At the r2SCAN-D4//ωB97X-D3(BJ) level, the reaction CHF=CH(g) + e⁻ → C$_{2}$H$_{2}$⁺(g) + F⁻(g) + e⁻ (parent molecule: 2-fluorovinyl radical) (remark: not checked against measurements) shows an E$_{th}$ (thermochemical, 0 K) of 10.12 eV.